Task: estimate the HSE06@PBE result for a N_O center (site 1 of 2) in orthorhombic Li4O4Zr (space group Cmcm) (12.5% N substitution).
Answer: theoretical maximum gap around the Fermi energy 2.539 eV, theoretical energy separation between the highest filled and lowest empty states 2.230 eV, net spin magnetic moment per cell 1 Bohr magnetons and highest spin moment of any atom 0.273 Bohr magnetons

Q: What does DFT-PBE give for a C_N center (site 5 of 6) in trigonal Al2N6Sc3Y (space group P3m1) (5.56% C substitution)?
A: The cell length a is 3.162 Å, the lattice parameter c is 15.37 Å, the ⟨d_NN⟩ (dopant site, 6-fold coordination) is 2.267 Å and the relative change in mean atomic volume is 0.664 %.

Q: What does DFT-PBE give for a (110)-oriented beta-Mg2O7P2 surface (d_slab = 15.0 Å)?
A: The VBM depth below vacuum is 7.33 eV.

Q: What does SevenNet-l3i5+D3(BJ) (machine-learned potential) give for rhombohedral Cd2ClI3 (space group R-3m)?
A: The mean atomic volume is 33.6 Å3/atom.